Simulation summary

crystal & space group & case & functional & remark & migration barrier at a hydrostatic volume change of -1.5% [eV] & migration barrier at a hydrostatic volume change of +1.5% [eV] & migration barrier at -2% biaxial strain in the (111) plane in the most favourable orientation [eV] & migration barrier at +2% biaxial strain in the (111) plane in the most favourable orientation [eV] & migration barrier at -1% strain under uniaxial stress along [100] in the most favourable orientation [eV] & migration barrier at +1% strain under uniaxial stress along [100] in the most favourable orientation [eV] \\
\hline
Au & Fm-3m & C migration by the interstitial mechanism, path: the lowest for long-range travel & DFT-PBEsol & this method missed its lab check & 0.514 & 0.532 & 0.458 & 0.404 & 0.518 & 0.522 \\